Computed values

| Compound | Symmetry | Case | lab value | Theory | Remark | Result |
|---|---|---|---|---|---|---|
| Sc2In2AlN5 | C2/m | -0.75% uniaxial strain along [010] | - | DFT-r2SCAN | - | calculated band gap 1.97 eV |
| YSc2In2N5 | Cmmm | - | - | DFT-PBEsol | doubtful: it includes the strain energy of another functional's geometry | ΔEf -1.06 eV per atom |
| WTiO4 | Cmmm | [001] axis strained uniaxially by -1.2% | - | DFT-PBE | - | longest O bond length in the first coordination shell 2.032 Å; avg. transverse strain εT 0.356 % |
| NbMoCN | C2 | -3% biaxial strain parallel to (001), zero out-of-plane strain | - | rSCAN | - | N(E) within ~0.2 eV of EF 0.150 states/eV per atom; total energy per atom referenced to zero strain 55.42 meV atom⁻¹; average in-plane stress (tensile positive) -29.66 GPa |
| Au2CuIn3Sn6 | P3m1 | +0.8% biaxial strain in the (0001) plane | - | DFT-PBEsol | - | a 4.402 Å; unit-cell edge length c 17.61 Å; ρ_calc 8.507 g/cm3; average nearest-neighbor distance 2.823 Å; shortest In nearest-neighbour distance 2.687 Å; longest In bond length in the first coordination shell 3.308 Å |
| Mg5Hg2SeTe6 | Imm2 | - | - | PET-MAD-S 1.6+D3(BJ) (machine-learned potential) | without LO-TO splitting | top zone-centre optical mode 294 cm-1 |
| 2H-SiC | P63mc | started as wurtzite | SiC (phase not stated): formation enthalpy = -65 kJ/mol (298 K) | DFT (LDA) | doubtful: it includes the strain energy of another functional's geometry | ΔEf -0.25 eV per atom |
| Co | Fm-3m | - | density = 8.8 g/cm³ (fcc, 298 K), a = 3.561 Å (cubic) | DFT-PBEsol | - | ρ_calc 9.323 g/cm3; average nearest-neighbor distance 2.458 Å; a 3.476 Å; Co-site bond length averaged over the 12 nearest neighbours 2.458 Å |
| PtAgCuAl | Pmmm | biaxial ε∥ = +2%, (001) plane | - | DFT (LDA) | - | N(E) within ~0.2 eV of EF 0.382 states/eV per atom; mean Fermi velocity ⟨vF⟩ 6.759 10⁵ m/s; total energy per atom referenced to zero strain 7.618 meV atom⁻¹; average in-plane stress (tensile positive) 4.327 GPa |
| α-CoSO4 | - | at a pressure of 4.5 GPa | CoSO4 (α, Cmcm) at ambient pressure: ordered moment = 3.3 μB (for Co, 4.2 K) | DFT-HSE06 | - | highest spin magnetic moment among all atomic sites 2.618 μ_B |
| Hf2NbCr2C5 | R3m | ferromagnetic (10-10) planes stacked antiferromagnetically | - | DFT-PBEsol | - | N(E) within ~0.4 eV of EF 0.436 states/eV per atom; highest spin magnetic moment among all atomic sites 1.379 μ_B |
| ZnGePAs | I212121 | +2% uniaxial strain along [010] | - | GLLB-SC | - | calculated direct gap Eg,dir 0.952 eV |